Calculated properties

r2SCAN+SOC gives As on the P site (next to 3 Pd) in hexagonal La2PtPdP2 (space group P-6m2) (1/8 substitution) (remark: doubtful: it includes the strain energy of another functional's geometry) a substitution energy of 0.17 eV.

r2SCAN meta-GGA predicts that Nb on the Zr site in rock-salt zirconium carbide (space group Fm-3m) (1/16 substitution) has a substitution energy of 0.53 eV.

DFT-LDA predicts that trigonal Li2BaSrBi2 (11-20) (space group P-3m1) (4.9 Å thick) has an electron affinity of 2.09 eV.

r2SCAN+D3(BJ) gives Se on the Br site in tetragonal Y2O2BrI (space group P4mm) (1/4 substitution) a substitution energy of 2.57 eV.

DFT-LDA gives a free-standing 2D crystal of monoclinic InSbS (space group Cm) (thickness 1 layer) a cleavage energy of 0.61 J/m².

DFT (PBEsol) predicts that Ba2MgAgAl4 (space group C2/m) has a density of states within about 0.4 eV of the Fermi level of 0.689 states/eV per atom, a shear modulus (Hill average) of 22.62 GPa, a Young's modulus (Hill average) of 56.98 GPa, an energy of mixing from BaAgAl2 and BaMgAl2 in the R-3m structure of 4.186 meV/atom, a Poisson's ratio (Hill average) of 0.259 and a longitudinal speed of sound in a polycrystal of 4.224 km/s.

DFT (PBEsol) predicts that Ag substituting for Zn (4-fold site) in SrAu2Zn2 (space group Cmme) (1 in 12) has a substitution energy of 0.37 eV.

DFT (PBEsol) gives Ga on the Sn site in trigonal Pd2AuSnSb (space group P3m1) (1/6 substitution) a substitution energy of -0.33 eV.

HSE06 hybrid DFT gives cubic LaScGa2 (110) (space group Fm-3m) (5.0 Å thick) (remark: doubtful: it includes the strain energy of another functional's geometry) a surface energy of 0.91 J/m².

PBEsol+D3(BJ) predicts that Sn on the Sb site in trigonal BaMg2SbBi (space group P3m1) (1/9 substitution) has a calculated widest gap near the Fermi level of 0.665 eV and a calculated gap between filled and empty levels of 0.000 eV.

r2SCAN+D3(BJ) gives Ga on the S site (site 2 of 3) in monoclinic hafnium trisulfide (space group P21/m) (1/24 substitution) a substitution energy of 1.49 eV.

DFT (PBEsol) gives monoclinic Cu4Si2Se5S (space group Cm) a mean electron effective mass of 0.11 electron masses.

BEEF-vdW predicts that the (010) surface of K2CuNbSe4 (space group Fddd) (6.7 Å film) has an electron affinity of 3.19 eV.

r2SCAN meta-GGA predicts that Zn on the B site (site 2 of 2) in orthorhombic strontium tetraborate (space group Pmn21) (1/16 substitution) (remark: doubtful: the cell isn't fully relaxed) has a substitution energy of 5.80 eV.

Experiment gives undoped SnS2 (P-3m1) a band gap of 2.2 eV (298 K, direct). TASK gives Re on the Sn site in 2H-tin disulfide (1/9 substitution) a calculated widest gap near the Fermi level of 1.137 eV and a calculated gap between filled and empty levels of 1.137 eV.

r2SCAN meta-GGA gives rhombohedral WTi2VC4 (space group R3m) a density of states within about 0.2 eV of the Fermi level of 0.410 states/eV per atom.

DFT (PBEsol) predicts that a neutral F interstitial in trigonal FrAgGeF6 (space group P312) (27-atom simulation cell, with respect to the elemental phases) has a formation energy of -1.11 eV.

r2SCAN+D3(BJ) predicts that a neutral vacancy on the Ga sublattice (site 7 of 7) in monoclinic Ga7P3AsSb3 (space group Cm) (supercell size: 42 atoms) has a calculated gap between filled and empty levels of 0.000 eV.

HSE06 hybrid DFT predicts that monoclinic YScAsTe (space group Cm) has a formation energy of -1.62 eV per atom.

r2SCAN meta-GGA gives Y on the Ti site in cubic dititanium carbide (12.5% Y doping) a density of states within about 0.4 eV of the Fermi level of 0.572 states/eV per atom.

r2SCAN meta-GGA gives Bi on the W site (site 1 of 2) in trigonal TaW2MoP4 (space group P3m1) (1/8 substitution) a lattice constant a of 3.301 Å, a lattice constant c of 12.98 Å, a mean distance from the doped site to its 6 nearest neighbours of 2.664 Å and a change in volume per atom of 3.708 %.

DFT (PBEsol) predicts that monoclinic V5Mo (100) (space group C2/m) (11.0 Å thick) has a work function of 3.96 eV.

HSE06 hybrid DFT gives a neutral Se vacancy (site 1 of 4) in Mn3Se4Te2 (space group P3m1) (36-atom cell) a largest spin moment on one atom of 4.100 μB.

GW (G0W0@r2SCAN) predicts that Be on the Fe site in rhombohedral LiLa2FeO6 (space group R-3) (1/4 substitution) (remark: not the ground state) has a calculated widest gap near the Fermi level of 1.661 eV and a calculated gap between filled and empty levels of 1.661 eV.